Calculated properties

Crystal  Symmetry  System  Theory  Remark  Result
BN  F-43m  interstitial N, charge +1, spin 1, about D2d symmetry, nucleus: B with 4 N at 1.53 to 1.58 Å, 2.51 Å from the atom with the most spin, mean of 4 alike  r2SCAN on HSE06 geometries  in a test radical the isotropic part was over 25% off the all-electron value  ¹¹B isotropic HFCC 0.73 MHz; b(¹¹B) (A∥ = a + 2b) 0.87 MHz
3C-SiC  F-43m  B on C's site, 3C polytype, charge 0, spin 1/2, about C1 symmetry, nucleus: B with 4 Si at 1.92 to 2.02 Å, part of the defect and with the most spin  PBEsol on HSE06 geometries  -  ¹¹B isotropic HFCC 10.4 MHz; b(¹¹B) (A∥ = a + 2b) 16.7 MHz; ¹¹B nuclear quadrupole coupling eQV_zz/h 1.69 MHz; ∫(ρ↑ − ρ↓) dV over the atom's Voronoi cell 0.244 electrons